Simulation summary

## rhombohedral perovskite LaAlO3, Ca_La-Ca_La
HSE06 results
metastable trap level Et − Ev (-1/-2): 0.49 eV
metastable trap depth Ec − Et (-1/-2): 4.97 eV

## monoclinic Ga2O3, Sn_Ga-V_O
r²SCAN results
remark: Sn_Ga–v_O(+2) is lower with its parts further apart
metastable trap level Et − Ev (+2/+1): 0.34 eV